Computed values

| Compound | Symmetry | Case | Functional | Remark | Result |
|---|---|---|---|---|---|
| O6RbSbV2 | I-42m | - | WC | - | density of states within about 0.2 eV of the Fermi level 0.449 states/eV per atom; spin polarisation near the Fermi level 56.93 %; largest spin moment on one atom 0.741 μB |
| Nb3Co | P4/mmm | - | r2SCAN+rVV10 | - | density of states within about 0.2 eV of the Fermi level 0.707 states/eV per atom; mean Fermi velocity 4.967 10⁵ m/s; spin polarisation near the Fermi level 24.07 %; largest spin moment on one atom 1.571 μB |
| Nb5Zn | P4/mmm | at the lattice parameters of Zr5Zn | WC | doubtful: a control may not isolate what it is meant to, or may not be quite as described | density of states within about 0.2 eV of the Fermi level 1.446 states/eV per atom |
| C2PbSeZr4 | P-6m2 | at the lattice parameters of Zr4SnC2Se | DFT-HSE06 | - | density of states within about 0.2 eV of the Fermi level 0.315 states/eV per atom |
| ordered Mg0.25Cd0.75O | Pmmm | under biaxial strain of +1.5% in the (001) plane | DFT-PBEsol | - | density of states within about 0.2 eV of the Fermi level 0.093 states/eV per atom; energy relative to the unstrained cell 3.528 meV/atom; mean in-plane stress, positive in tension 3.244 GPa |
| PbS | Pm-3m | - | DFT-PBEsol | - | density of states within about 0.2 eV of the Fermi level 0.356 states/eV per atom; mean Fermi velocity 4.854 10⁵ m/s |
| Sb2Se5 | C2/m | - | r2SCAN+D3(BJ) | - | density of states within about 0.2 eV of the Fermi level 0.043 states/eV per atom |
| L12 Ni3Pt | - | +2% biaxial strain in (111), no Poisson relaxation | DFT-r2SCAN | - | density of states within about 0.2 eV of the Fermi level 1.192 states/eV per atom; mean Fermi velocity 2.971 10⁵ m/s; spin polarisation near the Fermi level -74.10 %; largest spin moment on one atom 0.944 μB |
| AsLuSb | P4/nmm | at the lattice parameters of CeAsSb | TM | doubtful: the cell isn't fully relaxed | density of states within about 0.2 eV of the Fermi level 0.655 states/eV per atom |
| PdNb2S6 | C2/m | at 1 GPa | r2SCAN+rVV10 | - | density of states within about 0.2 eV of the Fermi level 0.143 states/eV per atom |
| ordered YAs0.25Sb0.75 | Cmmm | - | SCAN+rVV10 | - | density of states within about 0.2 eV of the Fermi level 0.114 states/eV per atom |
| GeNi6Zn | P-6m2 | at the lattice parameters of Ni6ZnSn | DFT-PBEsol | - | density of states within about 0.2 eV of the Fermi level 1.111 states/eV per atom; spin polarisation near the Fermi level -41.51 %; largest spin moment on one atom 0.197 μB |
| NbO | Pm-3m | +2.25% shear strain between [001] and [110] | AM05 | - | density of states within about 0.2 eV of the Fermi level 0.386 states/eV per atom; energy relative to the unstrained cell 2.260 meV/atom; shear stress 2.588 GPa |
| B19 PdTi | - | ε = -3.6% along [100], all other strain components zero | vdW-DF-cx | - | density of states within about 0.2 eV of the Fermi level 1.175 states/eV per atom; mean Fermi velocity 2.873 10⁵ m/s |
| PSr | Fm-3m | - | WC | - | density of states within about 0.2 eV of the Fermi level 1.423 states/eV per atom; mean Fermi velocity 3.508 10⁵ m/s; energy relative to the C2/m structure 198.7 meV/atom |
| ZrCd3 | Pm-3m | - | DFT-HSE06 | - | density of states within about 0.2 eV of the Fermi level 0.619 states/eV per atom; mean Fermi velocity 5.392 10⁵ m/s |